Formula, System, Theory, Ground-state Bader charge of Mo [e], "Bader charge on core-ionised Mo, counting the hole's positive charge [e]"
bare Mo(110) surface, "surface Mo atom (bonded to H and 10 Mo, and to 2 C and Ru of the adsorbate; 0.3 Å above the adsorbate-free surface's top heavy atom) beside intact adsorbed RuCpEt(CO)2, surface coverage 0.89 nm⁻²", r2SCAN on r2SCAN+rVV10 geometries, 0.49, 0.03